Simulation summary

[r2SCAN meta-GGA] Mg2Ir6B in Fm-3m: ΔH_f = -0.31 eV atom⁻¹
[r2SCAN meta-GGA] spinel CdSc2S4: ΔH_f = -1.82 eV atom⁻¹